Calculated properties

α-cristobalite SiO₂(101) slab with 4.9 single Si–OH groups per square nanometer of surface, reaction Zr-O-H* + InMe3 → Zr-O-InMe2* + CH4 (next cycle's ligand exchange; following O-H* + ZrCl4 → O-ZrCl3* + HCl and then O-ZrCl3* + H2O → O-ZrCl2(OH)* + HCl and then O-ZrCl2(OH)* + H2O → O-ZrCl(OH)2* + HCl and then O-ZrCl(OH)2* + H2O → O-Zr(OH)3* + HCl; the grafted Zr is bonded to one O and one OH of the surface), periodic cell with a 1.63 nm² cross section by r2SCAN+rVV10 (remark: charges from the smooth valence density) → q_Bader(reacting O) at the TS -1.33 e, q_Bader(reacting H) at the TS 0.54 e, q_Bader(reacting In) at the TS 1.34 e, q_Bader(reacting C) at the TS -0.44 e